First-principles data

According to HSE06, Ag2BaS2Se2Si (C2, no. 5) has a calculated smallest direct gap of 1.84 eV and a calculated band gap in the presence of spin-orbit coupling of 1.56 eV.

At the r²SCAN level, NW (Pm-3m, no. 221) shows a R at λ = 450 nm of 52 %, a R at λ = 550 nm of 48 %, a R at λ = 633 nm of 45 % and a R at λ = 650 nm of 45 %.